the aqueous GeH(GeH3)(SiH3)-SiH3 + HF2⁻ reaction (Ge–Si cleavage, SiGe cluster model) (3 extra explicit H2O, [etchant] = 1 M, direct route, no adduct) was studied in ωB97M-V/SMD//B3LYP-D4 (remark: this method missed its lab check; ωB97M-V's barriers for Ge and SiGe are far above those from measured etch rates), where its gas-phase electronic component of the free-energy barrier at 25 °C equals 81.2 kJ/mol, its continuum solvation contribution to ΔG‡ at 25 °C equals 44.6 kJ/mol, its zero-point vibrational energy (ZPVE) contribution to the Gibbs energy of activation at 25 °C equals -8.0 kJ/mol, its thermal enthalpy contribution to ΔG‡ at 25 °C equals 5.2 kJ/mol and its activation entropy term −TΔS‡ at 25 °C equals 44.3 kJ/mol.

the (11-23) twin boundary in WC-type WC was studied in r²SCAN + Landauer transport (remark: this method missed its lab check on pure metals' clean boundaries), where its resistance–area product (RA) equals 10.7 fΩ m², its average reflection probability R equals 73.5 % and its specific Landauer conductance (per unit area) equals 0.06902 ×10¹⁵ S/m².

Within PBE0-D3(BJ)//ωB97X-D3(BJ), the gas-phase dissociative electron attachment e⁻ + PFCl2 → PFCl⁻ + Cl (remark: not checked against measurements) is found to have a thermochemical onset at 0 K of 2.36 eV.

An O atom (bonded to 3 In and 1 Zn; 3.29 Å from the defect) at interstitial H (charge -1; as a hydroxyl; nearest metals Zn at 2.5 Å, Zn at 2.6 Å, Zn at 2.7 Å, In at 2.8 Å and Zn at 3.0 Å) in a-In-Zn-O (cation ratio In:Zn = 1:1) was studied in r2SCAN meta-GGA (remark: not checked against measurements; a learned potential made the glass; it may ionize in a larger cell; metals trap two of the electrons, and in HSE06 such forms are almost never as stable as charge +1; includes a lasting rearrangement of the glass; without the cell's charged background, about 0.2 eV higher per unit of positive charge; with the core hole its sign may differ), where its O 1s binding energy shift in the initial-state approximation, relative to the O mean in the pristine film equals 0.18 eV and its ΔE_B(O 1s, initial state) with respect to the same site in the defect-free cell equals 0.23 eV.

Within HSE06-D3(BJ)//r²SCAN+rVV10, tricarbonyl(trimethylenemethane)ruthenium adsorbed on amorphous WO3 with an OH density of 4.1 nm⁻², as a model of native W oxide (1.46 nm² of surface per supercell) (remark: not checked against measurements; one patch of a glass that a learned potential made) is found to have an adsorption energy of the intact molecule, negative when bound of -0.64 eV.

the dissociation of gaseous Fe(C2H4)(CO)4 into Fe(CO)4 and C2H4 was studied in PBE0-D3(BJ)//ωB97X-D3(BJ) (remark: not checked against measurements; the double hybrid and the other functionals disagree; a ground state's spin is unsure), where its bond dissociation energy (BDE) at 0 K equals 1.15 eV.

Within optB88-vdW//rev-vdW-DF2, RhCl(PF3)2(ads) → RhCl(PF3)(ads) + PF3(ads) on Si-covered Rh(111), initial Si coverage 10.2 atoms nm⁻² (slab area 1.57 × 10⁻¹⁴ cm² per cell) (remark: the same calculation in rev-vdW-DF2 missed its lab check on clean surfaces' barriers; the surface itself rearranges; only an estimate, as no saddle converged; the clean surface's value is doubtful) is found to have a ΔE_TS relative to the clean surface (gas-phase reference for both) of -0.06 eV.

Within scalar-relativistic LDA, an isolated Ru⁰–Pt⁰ atom pair (lowest state found, head-on (180° c.m. scattering), c.m. energies) (remark: not checked against measurements) is found to have a r_min at 300 eV of 0.960 Å, a r_min at 1000 eV of 0.732 Å and a r_min at 3000 eV of 0.538 Å.

The recoil ejection of Cu from the surface of bare Cu(110) (kick 25° from the outward normal at a random open azimuth to the Cu atom, which has 7 Cu-Cu bonds to the surface and is outermost, 0.72 nm² cell at 0 K) was studied in RPBE on r²SCAN geometries (remark: the same calculation in r2SCAN missed its lab check on differences between elements' cohesive energies), where its energy required to fully detach neutral Cu without re-optimisation of any atomic positions equals 3.17 eV.

The reaction toluidine → C7H8N* + H* (by C-H scission, on the surface's metal atoms; toluidine = p-toluidine) on bare TiN(100) (1.16 nm² cell) was studied in RPBE//r²SCAN+rVV10 (remark: not checked against measurements), where its reaction energy to the adsorbed products relative to the separated reactants (annealed surface) equals 1.20 eV.

The initial uptake of tricarbonyl(trimethylenemethane)ruthenium after the inhibitor aniline (100 Pa; a full layer wherever it stays) on clean W(110) compared with amorphous SiO2 with an OH density of 4.1 nm⁻² (p_precursor = 10 Pa) was studied in transition-state theory on optB88-vdW//r²SCAN+rVV10 (no better than guessing on published processes) (remark: r2SCAN+rVV10 missed its lab check on sticking probabilities; first steps on ideal surfaces, not a film's selectivity; one patch of a glass that a learned potential made; the limits are for a further step that takes 1 s or no time; the reference surface relaxed to a lower form; the slab has a lower form; this approach missed its lab check on selectivity; uptake on W(110) may be too high), where its lower limit of log10 of the uptake-rate ratio W(110)/SiO2 at 250 °C equals 4.7, its lower limit of log10 of the uptake-rate ratio W(110)/SiO2 at 350 °C equals 4.8, its upper limit of the log10 uptake-rate ratio W(110)/SiO2 at 250 °C equals 6.9 and its upper limit of the log10 uptake-rate ratio W(110)/SiO2 at 350 °C equals 8.7.

Ru(chd) adsorbed on Ru(10-15) (chd: 1,3-cyclohexadiene) was studied in rev-vdW-DF2 (remark: this method missed its lab check), where its energy of formation from Ru(s), CH4(g) and H2(g) equals 3.90 eV.

Within DD-r²SCAN, the Pt_i defect in quartz (SiO2) (P3_221) (μ_tot(q = 0) = 0 μB, μ_tot(q = -1) = 1 μB) (remark: one charge is never the lowest (negative U)) is found to have a transition level ε(0/−1) measured from the VBM of 8.18 eV and a transition level ε(0/−1) measured down from the CBM of 2.40 eV.

Within r²SCAN + Boltzmann transport with a constant mean free path, CaCoSi (P4/nmm) (r2SCAN lattice parameters and atomic positions) (remark: not checked against measurements; without dispersion, so weakly bound layers or chains may lie too far apart) is found to have a transverse ordinary magnetoresistance Δρ/ρ_0 (three-axis mean, B × mean free path = 100 T·nm) of 0.43 %, a transverse ordinary magnetoresistance Δρ/ρ_0 (three-axis mean, B × mean free path = 1000 T·nm) of 15 %, an orbital Δρ/ρ (B ∥ I, three-axis average, Bℓ = 100 T nm) of 0.12 % and an orbital Δρ/ρ (B ∥ I, three-axis average, Bℓ = 1000 T nm) of 4.2 %.

Within B2GP-PLYP-D3(BJ)//ωB97X-D3(BJ), gaseous NO3 (name: the neutral radical of the nitrato ligand) (remark: not checked against measurements) is found to have a vertical ionization potential of 13.29 eV, an adiabatic ionization potential (cation consists of loosely bound fragments) of 11.19 eV, a vertical EA of 3.65 eV and a vertical electron detachment energy of the anion of 3.85 eV.

B on Si's site at the I3 (T2) stacking fault on (0001) in Si (P63/mmc) (charge -1) was studied in r²SCAN (VASP), where its net atomic charge of B from Bader analysis, site nearest the fault plane equals -1.2 e, its distance from B on the site closest to the fault plane to its nearest Si neighbor equals 2.075 Å, its distance of the B atom from its nominal position when occupying the site nearest the fault plane equals 0.01 Å, its QTAIM charge of B at a site remote from the fault equals -1.2 e, its minimum B–Si distance far from the fault plane equals 2.076 Å and its off-center displacement of B far from the fault equals 0.00 Å.

Within r²SCAN+rVV10, the reaction Zr-O + H2O → Zr-OH + H-O of one molecule with one Zr-O bond in ZrO2 with an amorphous structure (prior to exposure to the molecule, single site chosen for low TS energy: bond length 1.99 Å, attacked Zr bound to 6 O, leaving O bound to 2 Zr at 119° to the bond) (remark: a learned potential made the glass) is found to have an atoms-in-molecules (AIM) charge on the Zr undergoing attack of 2.61 e and a q_Bader(leaving O) of -1.27 e.

Within DFT (PBEsol), the Hf_Ru defect in RuAl (Pm-3m) (remark: not checked against measurements; may not be converged with the cell's size) is found to have a relative formation energy of Hf (most stable site = 0) under extreme Ru-rich conditions, at which a native defect forms at no energy cost of 2.76 eV, a relative formation energy of Hf (most stable site = 0) under extreme Al-rich conditions, at which a native defect forms at no energy cost of 0.48 eV and a defect formation energy relative to the lowest-energy Hf site, with chemical potentials halfway between their extremes of 1.62 eV.

LaRhSi (P2_13) (r2SCAN lattice parameters and atomic positions) was studied in HSE06 + Boltzmann transport with a constant mean free path (remark: the same calculation in r2SCAN missed its lab check), where its effective carrier density derived from the magnitude of the averaged Hall coefficient at 295 K equals 0.555 ×10²² cm⁻³ and its μ_H/λ at 295 K (mean free path λ in nm) equals 2.97 cm²/(V s).

Within r²SCAN with spin–orbit coupling + Boltzmann transport with a constant relaxation time, CaAu (Cmcm) (r2SCAN structure, axes a < c < b) (remark: the same calculation in r2SCAN missed its lab check on Hall coefficients for a constant mean free path; a component's sign depends on the scattering that is assumed) is found to have an ordinary Hall coefficient R_0 at 295 K in a weak field parallel to a (negative for electron-like carriers) of -1.13 ×10⁻¹⁰ m³/C, a low-field Hall coefficient R_0 for H ∥ b at T = 295 K of 0.365 ×10⁻¹⁰ m³/C, a low-field ordinary R_H (295 K, H ∥ c) of 0.689 ×10⁻¹⁰ m³/C and a direction-averaged initial slope dρ_H/dB of the ordinary Hall resistivity at 295 K (negative if electron-like) of -0.026 ×10⁻¹⁰ m³/C.

the gas-phase silylation reaction WOF4 + Si2H6 → WO(SiH3)F3 + SiH3F was studied in CCSD(T)//ωB97X-D3(BJ) (remark: not checked against measurements), where its enthalpy change of the reaction at 298 K equals -3.4 kJ/mol.

vacant O site near the boundary between non-crystalline HfO2 and non-crystalline In3GaZn2O8 (site with 2 Hf, 1 In and 1 Zn neighbors in amorphous HfO2, 0.4 Å away from interface 1) was studied in HSE06 hybrid DFT (remark: one site in one model; one charge is only metastable; includes a wider rearrangement of the stack; not converged with the cell's size; a lower structure may be missing; this method missed its lab check), where its E_t − E_v (+2/+1), a-In3GaZn2O8 equals 2.50 eV, its E_C − E_t (+2/+1, a-In3GaZn2O8) equals -0.24 eV, its E_t − E_v (+2/+1), a-HfO2 equals 2.92 eV and its E_C − E_t (+2/+1, a-HfO2) equals 2.63 eV.

The reaction SiH4(g) → SiH3* + H* (dissociative adsorption) at the two atoms of one dimer (bare Si and bare Si) on clean Si0.25Ge0.75(001)-2×1 (2.51 nm² cell) was studied in RPBE//r²SCAN+rVV10 (remark: r2SCAN+rVV10 missed its lab check on barriers; one random arrangement of the alloy), where its E_a from the adsorbed state equals 0.31 eV, its apparent activation energy (TS relative to the separated reactants) equals 0.38 eV, its reverse reaction barrier equals 1.97 eV and its overall barrier height, largest energy difference between any state and a later, higher one equals 0.38 eV.

Within HSE06-D3//r²SCAN+rVV10, CF on bare alpha-Al2O3(0001) (coverage 0.73 per nm², reacted: split into C (on Al and O) and F (on Al), 1 C-F bond opened) (remark: not checked against measurements; other products may be lower) is found to have a ΔE_ads, reactive, from the gas phase (exothermic < 0) of -2.70 eV.